r2SCAN+rVV10 predicts that ordered NiS₀.₅Se₀.₅ in P-6m2, #187 has a bulk modulus of 140 GPa.

WC gives Cu₃S₄ in Fd-3m, #227 (at the lattice parameters of Co₃S₄) a density of states within about 0.4 eV of the Fermi level of 0.682 states/eV per atom.